With B3LYP-D4/C-PCM, we obtain for the first intermediate in the aqueous oxidation of the Ge-Ge bond of Ge(OH)2-Ge on an edge of a ten-atom cage cut from germanium and capped with H, as on a (100) face (a cluster model of germanium) by peracetic acid (3 further explicit waters, etchant at 1 mol/L, multistep oxidation; at this point: adduct) a length of the Ge–Ge bond to the leaving group of 2.463 angstrom. Calculations on the third transition state in the aqueous cleavage of the Ge-Ge bond of Ge(OGeH3)(GeH3)2-GeH3 (a cluster model of germanium under its native oxide) by water (3 further explicit waters, in pure water, associative path; at this point: H transfer) with B3LYP-D4/C-PCM yield a length of the Ge–Ge bond to the leaving group of 4.439 angstrom and a magnitude of the imaginary frequency ν‡ of 884 cm⁻¹. With B3LYP-D4/C-PCM, we obtain for the first transition state in the aqueous cleavage of the Ge-Ge bond of Ge(GeH3)(OH)2-GeH3 (a cluster model of germanium) by HF (1 further explicit water, etchant at 1 mol/L, direct path with no adduct; at this point: Ge-F forms, Ge-Ge breaks and H transfer) a length of the Ge–Ge bond to the leaving group of 3.181 angstrom, a magnitude of the imaginary frequency ν‡ of 90 cm⁻¹, a d(Ge–F) of the forming bond of 1.865 angstrom and an angle between the forming bond and the leaving-group bond of 81 degrees.